DFT results

With r2SCAN+rVV10, we obtain for one H2O molecule in amorphous CaMgSi2O6 (at one cell's lowest site, centred 0.99 Å from the nearest atom of the undisturbed glass, closest contact H to O 1.41 Å, at rest) (remark: a learned potential made the glass; bonds of the glass change; for the intact gas, which may also react with the glass) an overall charge on the molecule by Bader partitioning of -0.07 e, an internuclear distance of the longest bond in the molecule of 1.054 angstrom, a largest shift in position of a host atom of 1.96 angstrom, a ΔE_strain of the amorphous host of 0.89 eV and a strain energy remaining after removal of the gas of 0.53 eV.